Computed values

compound & symmetry & system & theory & result & lab value \\
\hline
MgCd$_{3}$Zn$_{2}$S$_{6}$ & P3m1 & substitutional Al on the Zn site (Al$_{Zn}$) (site 2 of 2), 1/6 substitution & PBE & cell length a 4.062 Å; c-axis length 20.01 Å; doped-site bond distance d$_{avg}$, averaged over the 4 nearest neighbours 2.337 Å; ΔV/V (per-atom volumes) 1.151 % & - \\
Ga$_{2}$Se$_{3}$ & R$\bar{3}$c & - & WC & E$_{f}$ -0.46 eV per atom & Ga2Se3 (cubic, F-43m): formation enthalpy -408.8 kJ/mol (298 K) \\
In$_{2}$GaSe$_{3}$ & Cm & - & PET-OMat-S+D3(BJ) (machine-learned potential) & frequency of the lowest Γ-point optical mode (negative values denote imaginary frequencies) 39.66 cm⁻¹ & - \\
Ta2W2GeSi7 & Cm & As substituting for Ge, 1 in 4 & r²SCAN & substitutional energy -0.24 eV & - \\
wurtzite CdO & P6$_{3}$mc & (11$\bar{2}$0) facet, t$_{film}$ = 7.3 Å & HSEsol & CBM depth below vacuum 5.03 eV & - \\
MnBi2Se2Te2 & R3m & - & MACE-MPA-0+D3(BJ) (machine-learned potential) & bulk modulus K 41 GPa & - \\
ScHO$_{2}$ & Cmc2$_{1}$ & 2D sheet, 1 monolayer & rev-vdW-DF2 & VBM depth below vacuum 5.35 eV & - \\
ZrPtGe & F-43m & (110) surface, 6.5 Å film & PET-OMat-S (machine-learned potential) & surface formation energy 1.75 J m-2 & - \\